[ωB97M-V//r²SCAN+rVV10] amorphous HfO2 with 6.7 OH per nm², reaction O-H* + HfCl4 → O-HfCl3* + HCl at a full inhibitor layer of benzoic acid (bound by PhCOOH + OH* → C7H5O2* + H2O; 5.0 per nm²), less one molecule per cell,, 1.19 nm² cell (remark: not checked against measurements; a higher saddle may lie on the way; a surface atom is drawn up, over an unknown barrier; an unconfirmed saddle; one patch of a glass that a learned potential made; the inhibitors move aside, over an unknown barrier): TS energy relative to separated reactants = -0.02 eV, Ea from the adsorbed state = 0.64 eV, change in transition-state energy on inhibition, inhibited minus uninhibited, most favourable site on each surface = 1.59 eV
[rev-vdW-DF2//r²SCAN+rVV10] clean TiN(100) surface, reaction [C8H17S]* + Ru(EtCp)2 → EtCp* + [C8H17S]Ru(EtCp) (Ru(EtCp)2 = bis(ethylcyclopentadienyl)ruthenium) at a full inhibitor layer of 1-octanethiol (bound by OctSH → C8H17S* + ½ H2; 5.6 per nm²), 1.78 nm² cell (remark: not checked against measurements; from a constrained structure, not a true saddle): TS energy relative to separated reactants = 13.03 eV